## Ag₇Cu intermetallic (P4/mmm), (1 1 0) surface, slab thickness = 10.1 Å
r2SCAN results
computed bandgap energy: 0.00 eV

## Ga4N3As (Cm), (010) surface, 8.4 Å film
PBEsol results
computed bandgap energy: 0.52 eV

## Ta₃Zn₂N (tantalum zinc nitride) (P4₁32)
PBEsol results
cell volume per atom: 13.8 Å^3/atom

## CaFe₂SiP (I4mm), Si_{Fe}⁰, 25-atom supercell
r2SCAN+rVV10 results
average DOS within approximately ±0.4 eV of the Fermi level: 0.654 states/eV per atom

## YScZnIn intermetallic (P4₂/mmc)
r2SCAN results
average DOS within approximately ±0.4 eV of the Fermi level: 0.650 states/eV per atom
GH: 36.14 GPa
aggregate Young's modulus Y (VRH): 92.23 GPa
C11: 133.6 GPa
C12: 13.98 GPa
C13: 58.43 GPa

## Zr₂Ta₃C₅ (zirconium tantalum carbide) (I4/mmm)
optB86b-vdW results
average DOS within approximately ±0.2 eV of the Fermi level: 0.311 states/eV per atom

## La3Rh2C2N3 (I4/mmm), neutral La vacancy (6-fold site), 50-atom cell
r2SCAN results
average outward breathing displacement of the defect's nearest neighbours: 0.255 Å
maximum atomic displacement in the host lattice: 0.297 Å

## B3 AlP
PET-MAD-S 1.6 (machine-learned potential) results
cell volume per atom: 20.5 Å^3/atom

## YSeF (P4/nmm), (101) surface, 10.1 Å film
r2SCAN+D3(BJ)-ATM results
VBM depth below vacuum: 4.58 eV

## PtSnNb₂S₈ (platinum tin niobium sulfide), isolated sheet
HSE06 results
average DOS within approximately ±0.4 eV of the Fermi level: 0.231 states/eV per atom

## La₂SeF₂Cl₂ (R3̄m), isolated sheet, 1 monolayer
rVV10 results
computed bandgap energy: 2.54 eV

## WPt6In (P4/mmm), Sn substituting for In, 1 in 4
PBEsol results
substitution energy: 0.43 eV

## monoclinic LaTaO₄ (P2₁/c), K_{La}, 1/4 substitution
HISS results
remark: doubtful
computed maximum bandgap in the neighbourhood of the Fermi energy: 2.831 eV

## Si4AsN3O2 (P1)
HSE06 results
cell volume per atom: 13.4 Å^3/atom

## Al₃GaC₃ (aluminum gallium carbide) (Pm)
PBEsol results
remark: doubtful: it relaxed to a cell whose proportions differ from the given one's by over 8%
cell volume per atom: 11.7 Å^3/atom

## Li₆UO₆ (lithium uranium oxide) (R3̄m), (101̄1) surface, slab thickness = 10.3 Å
r2SCAN results
VBM depth below vacuum: 4.96 eV

## SrPb2O2Cl2 (C2/m), sheet, 3 layers
rVV10 results
average electron effective mass: 0.53 m_0

## ZnTiF₆ (zinc titanium fluoride) (R3̄)
PBEsol results
E_f: -3.01 eV per atom

## VPdS2 (P-6m2), (11-20) surface, 9.2 Å film
PBEsol results
average DOS within approximately ±0.2 eV of the Fermi level: 0.598 states/eV per atom

## Ni2CuAl2 (R3m), (11-20) surface, 5.3 Å film
PBEsol results
average DOS within approximately ±0.2 eV of the Fermi level: 0.607 states/eV per atom

## Ca₂Pt₄ZnSn₃ intermetallic (P4̄m2)
HSE06 results
average DOS within approximately ±0.4 eV of the Fermi level: 0.422 states/eV per atom

## PbGe₄Se₂Te₃ (Cm)
r2SCAN results
cell volume per atom: 27.6 Å^3/atom

## HfTiMo₂N₄ (hafnium titanium molybdenum nitride) (C2/m), Hf_{Ti}⁰, 32-atom cell, chemical potentials of the pure elements
r2SCAN results
formation enthalpy: 0.74 eV

## TiRuIrSn intermetallic (I4̄m2), Zn_{Sn}, 1/8 substitution
HISS results
average DOS within approximately ±0.4 eV of the Fermi level: 0.254 states/eV per atom

## ScTi₂Zn₆ intermetallic (P6/mmm), (101̄0) surface, slab thickness = 6.4 Å
PET-MAD-S 1.6 (machine-learned potential) results
surface energy: 1.73 J/m²

## SnPtO₄ (tin platinum oxide) (Cmmm), (0 1 0) surface, slab thickness = 13.2 Å
LDA results
remark: doubtful: it includes the strain energy of another functional's geometry
surface energy: 1.28 J/m²

## Li₂AlPt₃Pd₆ intermetallic (C2/m)
r2SCAN results
calculated density: 12.17 g cm⁻³
mean NN distance: 2.704 Å
unit-cell edge length a: 9.437 Å
b: 5.471 Å
c lattice constant: 6.682 Å
conventional unit cell angle β: 90.40 degrees

## CaIrP (calcium iridium phosphide), (100) surface slab, ~8 Å thick, indexed on the ordered crystal's axes, outermost Ca replaced by La
HISS results
average DOS within approximately ±0.2 eV of the Fermi level: 0.439 states/eV per atom

## alpha-Mg₂C₃, Ba_{Mg}, 1/12 substitution
r2SCAN results
unit-cell edge length a: 5.336 Å
b: 6.445 Å
c lattice constant: 3.862 Å
average distance from the dopant site to its 5 nearest neighbors: 2.707 Å
relative change in volume per atom: 6.432 %

## LiRhGa2 (Fm-3m), neutral Li vacancy, 64-atom cell, from the pure elements
r2SCAN results
remark: doubtful
formation enthalpy: 0.63 eV

## Mo₂Al₂B₇C (P1), middle pair
r2SCAN+SOC results
average DOS within approximately ±0.4 eV of the Fermi level: 0.249 states/eV per atom

## Cr₃PdN (chromium palladium nitride) (Pm3̄m), O_{N}, 25% O substitution
LDA results
remark: not the ground state; doubtful
average DOS within approximately ±0.4 eV of the Fermi level: 1.238 states/eV per atom